Computed values

silicon-I, N–vacancy pair, charge 0, spin 1/2, about Cs symmetry, nucleus: Si with 4 Si at 2.36 Å, 5.92 Å from the atom with the most spin, mean of 2 alike
functional: DD-PBE0 on HSE06 geometries
remark: the isotropic part lacks core polarization
²⁹Si a_iso: -11.9 MHz
²⁹Si dipolar hyperfine coupling T (A∥ = a_iso + 2T): -2.07 MHz

hafnon (hafnium orthosilicate), Hf vacancy, charge -3, spin 1/2, about Cs symmetry, nucleus: Si with 4 O at 1.58 to 1.66 Å, 3.24 Å from the atom with the most spin
functional: r²SCAN on HSE06 geometries
remark: this charge is never the stable one; the isotropic part lacks core polarization
²⁹Si a_iso: 2.63 MHz
²⁹Si dipolar hyperfine coupling T (A∥ = a_iso + 2T): -0.26 MHz

monoclinic hafnia (P21/c), C dopant on an O site neighboring a Si dopant on a Hf site, charge +3, spin 1/2, on the O site with 3 Hf at a mean 2.08 Å, about C1 symmetry, nucleus: Si with 4 O at 1.71 to 1.83 Å and 1 C at 1.84 Å, part of the defect, 1.84 Å from the atom with the most spin
functional: PBEsol on HSE06 geometries
remark: the isotropic part lacks core polarization
²⁹Si a_iso: -62.0 MHz
²⁹Si dipolar hyperfine coupling T (A∥ = a_iso + 2T): -5.30 MHz

zinc-blende SiGe (F-43m), interstitial B, an ordered alloy, charge 0, spin 1/2, about Cs symmetry, nucleus: Si with 1 B at 1.95 Å and 3 Ge at 2.38 to 2.45 Å, 3.31 Å from the atom with the most spin
functional: DD-PBE0 on HSE06 geometries
remark: this charge is never the stable one; the isotropic part lacks core polarization
²⁹Si a_iso: -71.1 MHz
²⁹Si dipolar hyperfine coupling T (A∥ = a_iso + 2T): -1.91 MHz

4H-silicon carbide, N interstitial, 4H polytype, charge +2, spin 1/2, about Cs symmetry, nucleus: Si with 4 C at 1.84 to 1.90 Å, 2.65 Å from the atom with the most spin
functional: HSE06
remark: the isotropic part lacks core polarization
²⁹Si a_iso: -40.6 MHz
²⁹Si dipolar hyperfine coupling T (A∥ = a_iso + 2T): -14.1 MHz

Si2N2O (Cmc21), vacancy of O next to a vacancy of O, charge -1, spin 1/2, about Cs symmetry, nucleus: Si with 1 O at 1.64 Å and 3 N at 1.72 to 1.74 Å, 3.07 Å from the atom with the most spin, mean of 2 alike
functional: DD-PBE0 on HSE06 geometries
remark: the isotropic part lacks core polarization
²⁹Si a_iso: -14.8 MHz
²⁹Si dipolar hyperfine coupling T (A∥ = a_iso + 2T): -0.66 MHz

quartz (silicon dioxide) (P3221), oxygen–silicon divacancy, charge +1, spin 1/2, about C1 symmetry, nucleus: Si with 4 O at 1.57 to 1.90 Å, 1.9 Å from the atom with the most spin
functional: DD-PBE0 on HSE06 geometries
remark: this charge is never the stable one; the isotropic part lacks core polarization
²⁹Si a_iso: 12.3 MHz
²⁹Si dipolar hyperfine coupling T (A∥ = a_iso + 2T): -1.03 MHz

beta-silicon nitride, Ga dopant on a Si site, charge 0, spin 1/2, about Cs symmetry, nucleus: Si with 4 N at 1.72 to 1.74 Å, 4.22 Å from the atom with the most spin, mean of 2 alike
functional: r²SCAN on HSE06 geometries
remark: the isotropic part lacks core polarization
²⁹Si a_iso: 1.73 MHz
²⁹Si dipolar hyperfine coupling T (A∥ = a_iso + 2T): -0.15 MHz